First-principles data

optB88-vdW//rev-vdW-DF2 gives the reaction CH3CH2OH* → CH2CH2OH* + H* on Ni(111) (remark: the same calculation in rev-vdW-DF2 missed its lab check) an activation barrier from the adsorbed reactant of 0.87 eV and an energy of the transition state relative to the gas-phase reactant of 0.14 eV. RPBE on rescaled r2SCAN geometries predicts that a free-standing 0.87 nm diameter [0001] nanowire of TaN in P-6m2 (16 atoms per repeat, as Ta8N8, 300 K, current along the wire) (remark: not checked against measurements) has a ballistic conductance of 4.36 G₀, a ballistic conductance per cross-sectional area of 0.556 ×10¹⁵ S/m², a ratio to the bulk's ballistic conductance per area of 19.9, a ratio to the bulk's conductivity (at the same constant relaxation time) of 29.9 and a share of the ballistic conductance in the majority spin channel of 41 %. DFT-r2SCAN predicts that an O atom (bonded to 1 In, 1 Ga and 1 Zn at 1.84 to 2.13 Å) in amorphous InGaZnO4 of low density (5.24 g/cm³) (defect-free, quenched sample 4) (remark: such values missed their lab check; a learned potential made the glass) has a quadrupole coupling C_Q of ¹⁷O of 4.10 MHz and a field-gradient asymmetry η of 0.55. r2SCAN+rVV10 on rescaled r2SCAN geometries gives interstitial H in MoN in Pnma (under 1 bar of H2, if no compound forms) (remark: not checked against measurements; the defect's cell may have distorted, which slightly raises its energy) a log10 of the solubility in H atoms per host atom (100 °C) of -30.4, a log10 of the solubility in H atoms per host atom (400 °C) of -18.5 and a log10 of the solubility in H atoms per host atom (800 °C) of -12.9. ωB97M-V/SMD//B3LYP-D4 gives the first transition state in the aqueous oxidation of the Si-Si bond of Si(SiH3)3-SiH3 (a cluster model of silicon) by HO2⁻ (3 further explicit waters, etchant at 1 mol/L, multistep oxidation; at this point: Si-O forms) a Si-Si Wiberg bond order (bond to the leaving group) of 0.97, an intrinsic atomic orbital charge on the central Si of -0.17 e and an intrinsic atomic orbital charge on the leaving Si of 0.47 e. ωB97M-V//r2SCAN+rVV10 predicts that the reaction Ru(PhEt)(Et-chd·H)* + H2 → RuH(PhEt)(Et-chd·H)* + H* (with that H on an atom that held the fragment) on amorphous Al2O3 with 7.2 OH per nm², carrying the product of O-H* + Ru(PhEt)(Et-chd) → O-Ru(PhEt)(Et-chd·H)* (1.11 nm² cell) (remark: not checked against measurements; a lower path may exist; one patch of a glass that a learned potential made; the reference surface relaxed to a lower form; the slab has a lower form; the surface rearranged as it relaxed) has a transition-state energy (relative to the separated reactants) of 0.72 eV. DFT-HSE06 gives Ni-doped m-HfO2 (P21/c), 9.38 cat% Ni, with 4.69% compensating O vacancies (stress-free, one quasi-random Hf29Ni3O61 cell) (remark: an electronic state is unsure) a mean static permittivity (at fixed strain) of 16.2, a lowest principal static permittivity (at fixed strain) of 14.4, a middle principal static permittivity (at fixed strain) of 16.9 and a highest principal static permittivity (at fixed strain) of 17.4. DFT-HSE06 gives gadolinium replacing hafnium (GdHf) in HfZrO4 (HZO) in Cmmm (remark: a lower state may be missing; a further charge may be stable; not checked against measurements) a highest stable charge of 1 e and a lowest stable charge of -1 e.